compound  system  method  remark  transition level above valence band of amorphous Al2O3 (+2/+1) [eV]  transition level above valence band of amorphous Al2O3 (+1/0) [eV]
an O vacancy with added N near the interface of amorphous Al2O3 on amorphous SiO2  0.6 Å into the amorphous Al2O3 from interface 1  HISS  one site in one model; an unsure charge correction; the same calculation in HSE06 missed its lab check  1.93  2.28